First-principles data

Calculations on Bi on Zr's site in PbZrO3 (Pbam) with r2SCAN (remark: this charge state isn't settled) yield a d$_{min}$(Bi–O), q = +1 of 2.08 Å, a displacement of Bi from the lattice site in charge state +1 of 0.07 Å, a d$_{min}$(Bi–O), q = -1 of 2.27 Å, a displacement of Bi from the lattice site in charge state -1 of 0.07 Å, a d$_{min}$(Bi–O), q = -3 of 2.28 Å and a displacement of Bi from the lattice site in charge state -3 of 0.44 Å.

Calculations on bismuth incorporated on the lanthanum sublattice in rhombohedral lanthanum aluminate with DD-RSH-CAM yield a d$_{min}$(Bi–O), q = 0 of 2.38 Å, a displacement of Bi from the lattice site in charge state 0 of 0.09 Å, a d$_{min}$(Bi–O), q = -1 of 2.47 Å, a displacement of Bi from the lattice site in charge state -1 of 0.01 Å, a d$_{min}$(Bi–O), q = -2 of 2.46 Å and a displacement of Bi from the lattice site in charge state -2 of 0.12 Å.